α-V₂O₅ [Pmmn, No. 59], vanadium interstitial; HSE06 (remark: further charges may be stable); transition level above valence band (+2/+1): 2.58 eV; transition level below conduction band (+2/+1): 0.68 eV
vysotskite (PdS) [P42/m], S vacancy; r²SCAN with HSE06 band edges (remark: further charges may be stable); transition level above valence band (+2/+1): 0.60 eV; transition level below conduction band (+2/+1): 0.25 eV; transition level above valence band (+1/0): 0.75 eV; transition level below conduction band (+1/0): 0.10 eV